First-principles data

| compound | space group | case | functional | p-type Seebeck coefficient S (10¹⁹ cm⁻³, 600 K, CRTA) [μV K⁻¹] | hole inertial (conductivity) effective mass at 600 K for p = 10¹⁹ cm⁻³ [m0] | Nv*K* for 10¹⁹ holes/cm³ at T = 600 K | peak thermoelectric power factor (PF) for holes at 600 K with a constant relaxation time of 10 fs [μW/(cm K²)] | p-type PF_max (best axis, 600 K, τ = 10 fs) [μW/(cm K²)] | p-type PF_best/PF_worst at 600 K and the optimal doping for the best axis |
|---|---|---|---|---|---|---|---|---|---|
| Ag2ZnSiTe4 | Pmn2_1 | temperature: 600, bands: hse06, doping: 19 | Boltzmann transport at a constant relaxation time (r²SCAN's bands fitted to HSE06's, with spin-orbit coupling) | 300 | 0.49 | 1.1 | 10.8 | 19.7 | 3.2 |